Calculated properties

| Crystal | Symmetry | Case | Theory | Remark | Result |
|---|---|---|---|---|---|
| HF₂⁻-mediated In–N bond scission in the InN model cluster In(OH)₂(H₂O)-NHIn(OH)₂(H₂O) in water | - | 3 further explicit waters, etchant at 1 mol/L, a path on which the metal first binds the new group | ωB97M-V/SMD//B3LYP-D4 | this method missed its lab check; the metal has fewer neighbors than in many solids, so may react far more easily than its film; the metal may hold too few waters; ωB97M-V's barriers on metals are below measured ones; forms with a further bridge, which can be much lower, were left out | gas-phase electronic energy component of the Gibbs free energy of activation at 25 °C 60.2 kJ mol⁻¹; continuum solvation term of the activation Gibbs energy ΔG‡ at 25 °C 17.5 kJ mol⁻¹; zero-point component ΔE_ZPE of the Gibbs activation energy at 25 °C -4.3 kJ mol⁻¹; ΔH_therm contribution to ΔG‡(25 °C) -1.2 kJ mol⁻¹; contribution of the entropy of activation to ΔG‡ at 25 °C (−TΔS‡) 2.2 kJ mol⁻¹ |
| SiF₄/monolayer MoS₂, freestanding | - | coverage 0.72 per nm², intact | r²SCAN+rVV10 | not checked against measurements | adsorption energy (negative if bound) -0.25 eV |
| net ALD reaction Ni(CH₂CHCH₂)₂(g) + 2 SiH₄(g) → NiSi₂(s) + 3 H₂(g) + 2 CH₃CHCH₂(g) | - | - | optB88-vdW//rev-vdW-DF2 | this method missed its lab check, putting depositions too far uphill | E_elec(products) − E_elec(reactants) -2.78 eV; reaction free energy at 200 °C with each gas at 1 bar -3.89 eV; reaction free energy at 300 °C with each gas at 1 bar -4.13 eV; reaction free energy at 400 °C with each gas at 1 bar -4.38 eV |
| 3C-carborundum | F4̄3m, No. 216 | Si-site La, charge -1 | PBEsol | from a small supercell, whose images affect the defect strongly | La self-force constant (same in all directions) 19.0 eV/Å² |
| Me-amd adsorbed on Cu(111) | - | Me-amd: N,N'-dimethylacetamidinate | r²SCAN+rVV10//rev-vdW-DF2 | the same calculation in rev-vdW-DF2 missed its lab check | energy of formation from CH₄(g), NH₃(g) and H₂(g) 4.07 eV |
| cubic indium sesquioxide | - | O vacancy, charge +2 | PBEsol | a lower structure may have been missed; this charge state may not be the stable one | shortest vacancy–In distance 2.32 angstrom; In-to-vacancy distance d(In–vac) for the 2nd–3rd closest In atoms 2.38 angstrom; vacancy–In distance (4th nearest In atom) 2.48 angstrom; shortest vacancy–O distance 2.56 angstrom; O-to-vacancy distance d(O–vac) for the 2nd closest O atom 2.62 angstrom; distance from the vacancy to the 3rd nearest O atom 2.66 angstrom |
| interstitial F at the Σ7 (321)[-111] symmetric tilt grain boundary in CsCl-type NiAl | - | one solute atom per 0.92 nm² | RPBE | not checked against measurements | change in ideal work of separation per segregant atom, Rice-Wang thermodynamic model, segregant at its most favourable site on either fracture surface (negative if embrittling) -2.71 eV |
| clean RuAl(110) | - | C atom (bonded to 3 H and S) of intact adsorbed MeSH, coverage 1.00 per nm² | PBEsol ΔSCF on r²SCAN+rVV10 geometries | not checked against measurements; at best metastable, as a reacted form is lower | core-level C 1s binding-energy shift (relative to C bonded to 3 H and S in gaseous MeSH, after adding the adsorbate-free surface's work function) -1.83 eV |
| cubic Y2O3 | Ia-3 | N on O's site next to a vacancy of Y, in its lowest form at each charge | HSE06 | the supercell may bias an open shell's anisotropy; its two charges lie on unlike sites or axes; not checked against measurements | Fermi level above EV at which the stable charge state changes between +1 and 0, for a hydrostatic volume change of -1.5% 2.526 eV; Fermi level above EV at which the stable charge state changes between +1 and 0, for a hydrostatic volume change of +1.5% 2.402 eV; charge transition level ε(+1/0) relative to the VBM at -2% biaxial strain in the (001) plane, most favorable defect orientation 2.526 eV; charge transition level ε(+1/0) relative to the VBM at +2% biaxial strain in the (001) plane, most favorable defect orientation 2.285 eV; thermodynamic transition level (+1/0) relative to the valence band maximum, uniaxial stress along [110] giving -1% strain, energetically preferred orientation 2.448 eV; thermodynamic transition level (+1/0) relative to the valence band maximum, uniaxial stress along [110] giving +1% strain, energetically preferred orientation 2.414 eV |
| beta-trisilicon tetranitride | - | complex formed by Si-site C and a vacancy on the N sublattice, charge -2, spin 1/2, on the N site with 3 Si at a mean 1.74 Å, about C1 symmetry, nucleus: Si with 3 N at 1.80 to 2.03 Å and 1 C at 1.97 Å, 1.97 Å from the atom with the most spin | HSE06 | the isotropic part lacks core polarization | ²⁹Si isotropic hyperfine coupling constant -29.0 MHz; anisotropic ²⁹Si hyperfine constant b (A∥ = a + 2b) 1.75 MHz |
| reaction HCl* → Cl* + H* on Si-terminated tetragonal MoSi2(112) precovered with 4.8 Cl per nm² | - | 1.24 nm² cell | harmonic transition-state theory on r²SCAN+rVV10//rev-vdW-DF2 | the same calculation in rev-vdW-DF2 missed its lab check on clean surfaces' barriers; the surface itself rearranges; the layer rearranges into a higher form than its reference, and a lower one may exist | log10 k_fwd (s⁻¹) at 200 °C 8.5; log10 k_fwd (s⁻¹) at 300 °C 9.2; log10 k_fwd (s⁻¹) at 400 °C 9.7; log10 of the site-normalized backward rate constant in s⁻¹ at unit coverages, 300 °C 0.2; log10 of the reactive sticking probability at 300 °C, assuming no blocking by the layer -3.7 |
| interstitial S in the Mo(110) subsurface | - | 1.8 S atoms/nm², most stable site 2.15 to 4.3 Å deep | rev-vdW-DF2 | this method missed its lab check on pure metals; metastable, as a structure with a displaced host atom lies over 1 eV lower | absorption energy (μ_S = E(H₂S) − E(H₂), gas-phase references, exothermic negative) 4.09 eV; E − E(S on surface) 7.19 eV |